First-principles data

At the r²SCAN level, CuZnF₆ (R3̄, rhombohedral) shows an ε″ (interband, 0.5 eV) of 6.0, an ε″ (interband, 0.75 eV) of 4.6, an ε″ (interband, 1 eV) of 3.1, an ε″ (interband, 1.25 eV) of 1.8, an ε″ (interband, 1.5 eV) of 2.0 and an ε″ (interband, 2 eV) of 8.4.
At the r²SCAN+U+rVV10 level, Cs₃Fe₂Cl₉ (P3̄m1, trigonal) shows a magnetic moment of 0.0 μ_B/atom.